InGaZnO4 quenched into the amorphous state at 3 K ps⁻¹, Ga atom (bonded to 5 O; 1.66 Å from the defect) at an O vacancy (charge +2; the missing O was bonded to 3 Ga; nearest metals Ga at 1.7 Å, Ga at 2.1 Å, Ga at 2.7 Å, Ga at 2.7 Å and In at 3.3 Å) by r2SCAN (remark: not checked against measurements; a learned potential made the glass; includes a lasting rearrangement of the glass; without the cell's charged background, about 0.2 eV higher per unit of positive charge; with the core hole its sign may differ) -> initial-state Ga 1s binding energy relative to the average for gallium in the defect-free film 0.45 eV, initial-state Ga 1s core-level shift (CLS) from the same atom's binding energy in the pristine structure 0.13 eV
a-In–Ga–Zn–O with cation ratio In:Ga:Zn = 2:3:1, Ga atom (bonded to 4 O; 3.56 Å from the defect) at an O vacancy (charge 0; the missing O was bonded to 1 In and 2 Ga; nearest metals In at 1.4 Å, Ga at 2.0 Å, Ga at 2.5 Å, Zn at 3.5 Å and Ga at 3.5 Å) by r2SCAN (remark: not checked against measurements; a learned potential made the glass; with the core hole its sign may differ) -> initial-state Ga 1s binding energy relative to the average for gallium in the defect-free film -0.16 eV, initial-state Ga 1s core-level shift (CLS) from the same atom's binding energy in the pristine structure 0.07 eV
a-In–Ga–Zn–O with cation ratio In:Ga:Zn = 1:4:1, Ga atom (bonded to 5 O; to 6 O without the defect; 2.36 Å from the defect) at interstitial H (charge -1; as a hydroxyl; nearest metals Ga at 2.4 Å, Ga at 2.5 Å, Ga at 2.9 Å, In at 3.1 Å and Ga at 3.3 Å) by r2SCAN (remark: not checked against measurements; a learned potential made the glass; metals trap two of the electrons, and in HSE06 such forms are almost never as stable as charge +1; without the cell's charged background, about 0.2 eV higher per unit of positive charge; with the core hole its sign may differ) -> initial-state Ga 1s binding energy relative to the average for gallium in the defect-free film -0.55 eV, initial-state Ga 1s core-level shift (CLS) from the same atom's binding energy in the pristine structure -0.32 eV
amorphous indium-gallium oxide (1:1 In:Ga), Ga atom (bonded to 4 O; 3.75 Å from the defect) at interstitial H (charge -1; as a hydroxyl; nearest metals In at 2.4 Å, Ga at 2.5 Å, In at 2.5 Å, In at 2.7 Å and Ga at 3.0 Å) by r2SCAN (remark: not checked against measurements; a learned potential made the glass; metals trap two of the electrons, and in HSE06 such forms are almost never as stable as charge +1; includes a lasting rearrangement of the glass; without the cell's charged background, about 0.2 eV higher per unit of positive charge; with the core hole its sign may differ) -> initial-state Ga 1s binding energy relative to the average for gallium in the defect-free film -0.36 eV, initial-state Ga 1s core-level shift (CLS) from the same atom's binding energy in the pristine structure -0.30 eV
a-In–Ga–Zn–O with cation ratio In:Ga:Zn = 1:3:6, Ga atom (neighbours O at 1.82, 1.87, 1.92 and 2.06 Å; H at 1.71 Å; nearest metal Zn at 2.92 Å; 1.71 Å from the defect) at interstitial H (charge -1; as H on metal; nearest metals Ga at 1.7 Å, Zn at 1.8 Å, Ga at 2.2 Å, Ga at 2.6 Å and In at 3.5 Å) by r2SCAN (remark: not checked against measurements; a learned potential made the glass; usually not the lowest form at this charge; without the cell's charged background, about 0.2 eV higher per unit of positive charge; with the core hole its sign may differ) -> initial-state Ga 1s binding energy relative to the average for gallium in the defect-free film -0.19 eV, initial-state Ga 1s core-level shift (CLS) from the same atom's binding energy in the pristine structure -0.14 eV
a-In–Ga–Zn–O with cation ratio In:Ga:Zn = 2:1:1, Ga atom (bonded to 5 O; to 4 O without the defect; 3.90 Å from the defect) at an O vacancy (charge 0; the missing O was bonded to 2 In and 1 Ga; nearest metals Ga at 1.6 Å, In at 1.7 Å, In at 2.2 Å, Zn at 3.8 Å and In at 3.9 Å) by r2SCAN (remark: not checked against measurements; a learned potential made the glass; with the core hole its sign may differ) -> initial-state Ga 1s binding energy relative to the average for gallium in the defect-free film -0.07 eV, initial-state Ga 1s core-level shift (CLS) from the same atom's binding energy in the pristine structure 0.04 eV
amorphous gallium-zinc oxide (1:1 Ga:Zn), Ga atom (bonded to 4 O; 3.97 Å from the defect) at an O vacancy holding two H (charge +2; as one H on metal and a hydroxyl; the missing O was bonded to 2 Ga and 1 Zn; nearest metals Ga at 1.7 Å, Ga at 2.1 Å, Zn at 2.2 Å, Zn at 3.3 Å and Zn at 3.5 Å) by r2SCAN (remark: not checked against measurements; a learned potential made the glass; without the cell's charged background, about 0.2 eV higher per unit of positive charge; with the core hole its sign may differ) -> initial-state Ga 1s binding energy relative to the average for gallium in the defect-free film 0.05 eV, initial-state Ga 1s core-level shift (CLS) from the same atom's binding energy in the pristine structure -0.04 eV
amorphous In-Ga-Zn oxide (In:Ga:Zn = 4:2:3), Ga atom (bonded to 5 O; 3.82 Å from the defect) at an O vacancy holding one H (charge +1; as H on metal; the missing O was bonded to 2 In and 1 Ga; nearest metals Ga at 1.6 Å, In at 2.1 Å, In at 2.9 Å, In at 3.1 Å and Ga at 3.2 Å) by r2SCAN (remark: not checked against measurements; a learned potential made the glass; without the cell's charged background, about 0.2 eV higher per unit of positive charge; with the core hole its sign may differ) -> initial-state Ga 1s binding energy relative to the average for gallium in the defect-free film -0.32 eV, initial-state Ga 1s core-level shift (CLS) from the same atom's binding energy in the pristine structure -0.06 eV
a-In–Ga–Zn–O with cation ratio In:Ga:Zn = 3:1:1, Ga atom (bonded to 4 O; 3.59 Å from the defect) at an O vacancy holding one H (charge +1; as H on metal; the missing O was bonded to 3 In; nearest metals In at 2.0 Å, In at 2.1 Å, In at 2.2 Å, In at 3.2 Å and Ga at 3.6 Å) by r2SCAN (remark: not checked against measurements; a learned potential made the glass; without the cell's charged background, about 0.2 eV higher per unit of positive charge; with the core hole its sign may differ) -> initial-state Ga 1s binding energy relative to the average for gallium in the defect-free film 0.16 eV, initial-state Ga 1s core-level shift (CLS) from the same atom's binding energy in the pristine structure 0.04 eV
amorphous Ga2O3 (a-Ga2O3), Ga atom (bonded to 4 O; to 5 O without the defect; 2.18 Å from the defect) at interstitial H (charge -1; as a hydroxyl; nearest metals Ga at 2.2 Å, Ga at 2.7 Å, Ga at 3.0 Å, Ga at 3.2 Å and Ga at 3.3 Å) by r2SCAN (remark: not checked against measurements; a learned potential made the glass; metals trap two of the electrons, and in HSE06 such forms are almost never as stable as charge +1; includes a lasting rearrangement of the glass; without the cell's charged background, about 0.2 eV higher per unit of positive charge; with the core hole its sign may differ) -> initial-state Ga 1s binding energy relative to the average for gallium in the defect-free film 0.18 eV, initial-state Ga 1s core-level shift (CLS) from the same atom's binding energy in the pristine structure -0.12 eV
a-In–Ga–Zn–O with cation ratio In:Ga:Zn = 1:2:1, Ga atom (bonded to 4 O; 3.20 Å from the defect) at interstitial H (charge +1; as a hydroxyl; nearest metals In at 2.7 Å, Ga at 2.9 Å, In at 2.9 Å, Ga at 3.2 Å and Ga at 3.3 Å) by r2SCAN (remark: not checked against measurements; a learned potential made the glass; includes a lasting rearrangement of the glass; without the cell's charged background, about 0.2 eV higher per unit of positive charge; with the core hole its sign may differ) -> initial-state Ga 1s binding energy relative to the average for gallium in the defect-free film 0.29 eV, initial-state Ga 1s core-level shift (CLS) from the same atom's binding energy in the pristine structure -0.01 eV
a-In–Ga–Zn–O with cation ratio In:Ga:Zn = 3:1:2, Ga atom (bonded to 4 O and 1 H; to 5 O without the defect; 2.00 Å from the defect) at an O vacancy holding two H (charge +2; as one H on metal and a hydroxyl; the missing O was bonded to 1 In, 1 Ga and 2 Zn; nearest metals Zn at 1.7 Å, Ga at 2.0 Å, Zn at 2.1 Å, In at 3.0 Å and Ga at 3.4 Å) by r2SCAN (remark: not checked against measurements; a learned potential made the glass; includes a lasting rearrangement of the glass; without the cell's charged background, about 0.2 eV higher per unit of positive charge; with the core hole its sign may differ) -> initial-state Ga 1s binding energy relative to the average for gallium in the defect-free film 0.39 eV, initial-state Ga 1s core-level shift (CLS) from the same atom's binding energy in the pristine structure 0.02 eV
amorphous indium-gallium oxide (1:2 In:Ga), Ga atom (bonded to 4 O; 3.34 Å from the defect) at interstitial H (charge +1; as a hydroxyl; nearest metals Ga at 2.5 Å, Ga at 2.5 Å, Ga at 2.7 Å, Ga at 3.3 Å and Ga at 3.5 Å) by r2SCAN (remark: not checked against measurements; a learned potential made the glass; without the cell's charged background, about 0.2 eV higher per unit of positive charge; with the core hole its sign may differ) -> initial-state Ga 1s binding energy relative to the average for gallium in the defect-free film 0.40 eV, initial-state Ga 1s core-level shift (CLS) from the same atom's binding energy in the pristine structure 0.03 eV
amorphous In-Ga-Zn oxide (In:Ga:Zn = 1:3:2), Ga atom (bonded to 5 O; to 4 O without the defect; 3.48 Å from the defect) at interstitial H (charge +1; as a hydroxyl; nearest metals Zn at 2.5 Å, In at 2.5 Å, Ga at 2.5 Å, Zn at 2.6 Å and In at 2.7 Å) by r2SCAN (remark: not checked against measurements; a learned potential made the glass; without the cell's charged background, about 0.2 eV higher per unit of positive charge; with the core hole its sign may differ) -> initial-state Ga 1s binding energy relative to the average for gallium in the defect-free film 0.13 eV, initial-state Ga 1s core-level shift (CLS) from the same atom's binding energy in the pristine structure -0.20 eV
amorphous indium-gallium oxide (3:1 In:Ga), Ga atom (bonded to 5 O; 2.69 Å from the defect) at an O vacancy holding one H (charge -1; as H on metal; the missing O was bonded to 3 In and 1 Ga; nearest metals Ga at 1.3 Å, In at 1.7 Å, In at 2.6 Å, In at 2.6 Å and In at 3.7 Å) by r2SCAN (remark: not checked against measurements; a learned potential made the glass; metals trap two of the electrons, and in HSE06 such forms are almost never as stable as charge +1; without the cell's charged background, about 0.2 eV higher per unit of positive charge; with the core hole its sign may differ) -> initial-state Ga 1s binding energy relative to the average for gallium in the defect-free film 0.23 eV, initial-state Ga 1s core-level shift (CLS) from the same atom's binding energy in the pristine structure 0.03 eV